First-principles data

Within GGA-PBEsol, the (110) surface of Ni2CuZn (Fm-3m) (8.0 Å film) is found to have a surface energy of 2.0 J/m2. A (001) film of Cr (about 10 Å thick, with Ni for the outermost Cr) was studied in GGA-PBEsol (remark: doubtful), where its density of states within about 0.2 eV of the Fermi level equals 1.228 states/eV per atom, its spin polarisation near the Fermi level equals 17.57 % and its largest spin moment on one atom equals 1.153 μB.